Within DFT (r2SCAN), SnPt2Sc (No. 63) is found to have an absorptive part of the interband relative permittivity at 0.5 eV of 54, an absorptive part of the interband relative permittivity at 0.75 eV of 34, an absorptive part of the interband relative permittivity at 1 eV of 29, an absorptive part of the interband relative permittivity at 1.25 eV of 34, an absorptive part of the interband relative permittivity at 1.5 eV of 26 and an absorptive part of the interband relative permittivity at 2 eV of 17. PtSe (No. 84) was studied in DFT (r2SCAN), where its average volume per atom equals 19.9 Å³/atom. Mg4BaGeSi2 (No. 123) was studied in DFT (r2SCAN), where its compression modulus equals 54 GPa. FeMgY (No. 12) was studied in DFT (r2SCAN), where its average on-site plus induced spin moment μs per Fe equals 1.95 μ_B. Within DFT (r2SCAN), ZrPu3Li4S8 (No. 166) is found to have an average Bader volume per Li atom of 4.0 Å^3, an average Bader volume per Pu atom of 20.1 Å^3, an average Bader volume per Zr atom of 13.2 Å^3 and an average Bader volume per S atom of 30.0 Å^3. SnRh4Y (No. 216) was studied in DFT (r2SCAN), where its yttrium electric field gradient (Vzz) equals 0.00 ×10²¹ V/m², its rhodium electric field gradient (Vzz) equals -1.61 ×10²¹ V/m², its EFG asymmetry parameter η at the Rh site equals 0.00 and its tin electric field gradient (Vzz) equals 0.00 ×10²¹ V/m². Within DFT (r2SCAN), NbV2Mo (P4/mmm) is found to have a free-carrier plasma frequency of 5.96 eV, an rms band velocity at the Fermi level of 4.29 ×10⁵ m/s, a ρ0λ product of 6.46 ×10⁻¹⁶ Ω m², a minimum unscreened plasma frequency of 4.91 eV, a ħω_p (max) of 6.43 eV and a ρλ product along the best axis of 5.46 ×10⁻¹⁶ Ω m². CuLi3O2 (No. 72) was studied in DFT (r2SCAN), where its hole eff. mass (c direction) equals 0.44 m_0, its hole effective mass along b equals 2.1 m_0 and its mh* along a equals 2.3 m_0. Al5Zn12La2 (No. 166) was studied in DFT (r2SCAN), where its computed bandgap equals 0.00 eV. Within r²SCAN + SOC, CdHgI2 (No. 160) is found to have a r2SCAN+SOC band gap of 2.11 eV. Within hybrid DFT (HSE06), OsAg3I2Br6 (No. 12) is found to have a computed minimum direct band gap of 0.31 eV. ZrMoCr (Imma) was studied in DFT (r2SCAN), where its AFM ordering temperature (TN) equals 637 K, its mean-field ordering temperature equals 1090 K, its Weiss temperature equals -875 K, its magnon bandwidth equals 455 meV, its fastest spin-wave speed equals 160 km/s and its min. magnon speed equals 120 km/s. Within DFT (r2SCAN), Nb2Sr3O7 (No. 139) is found to have an unscreened free-carrier plasma energy ħω_p of 3.49 eV, a minimum principal-axis bare plasma energy ħω_p,min of 0.75 eV, an energy of the lowest-lying plasmon of 1.94 eV, a transparency bandwidth above the plasmon resonance of 2.46 eV, a −ε′/ε″ (633 nm) of 0.22 and a fraction of incident sunlight absorbed by an opaque specimen of 47 %. Within DFT (r2SCAN), AuAgF5 (No. 2) is found to have a shear elastic modulus of 12.9 GPa, a Young's modulus of 34.2 GPa, a Poisson's coefficient ν of 0.32, a ρ_calc of 6.20 g cm⁻³, a bulk modulus −V(∂P/∂V) of 24.3 GPa and a Ranganathan–Ostoja-Starzewski anisotropy index of 9.6. AmAgBr6 (No. 12) was studied in r²SCAN+rVV10, where its CBM effective mass equals 9.90 m_0. Within DFT (r2SCAN), Zn5Pt2Rh (No. 139) is found to have an unscreened free-carrier plasma energy ħω_p of 5.76 eV, a minimum principal-axis bare plasma energy ħω_p,min of 5.48 eV, an energy of the lowest-lying plasmon of 14.42 eV, a −ε′/ε″ (633 nm) of 0.50, a fraction of incident sunlight absorbed by an opaque specimen of 37 % and a T_vis of a 10 nm film of 31 %.